DFT-r2SCAN run on aluminum (Al) [Fm3̄m, no. 225], vacancy-assisted osmium migration, substitutional on the Al site, paired with V_Al finished: magnetic moment of the osmium atom in the minimum-energy configuration = 0 μB, relaxation volume Ω_rel of the lowest-energy state = -12.2 Å3, shortest Os–Al interatomic distance in the most stable configuration = 2.65 angstrom
DFT-r2SCAN run on vanadium aluminum carbide (V₂AlC) [P6₃/mmc, no. 194], vacancy-assisted osmium migration, substitutional on the Al site, paired with V_Al finished: magnetic moment of the osmium atom in the minimum-energy configuration = 0 μB, relaxation volume Ω_rel of the lowest-energy state = -2.2 Å3, shortest Os–V interatomic distance in the most stable configuration = 2.68 angstrom, shortest Os–Al interatomic distance in the most stable configuration = 2.76 angstrom
DFT-r2SCAN run on tungsten disilicide (WSi₂) [I4/mmm, no. 139], interstitial osmium (Osᵢ) diffusion finished: transition-state osmium magnetic moment = 0 μB, saddle-point relaxation volume = 25.4 Å3, d_min(Os-Si) at the TS = 2.41 angstrom, d_min(Os-W) at the TS = 2.68 angstrom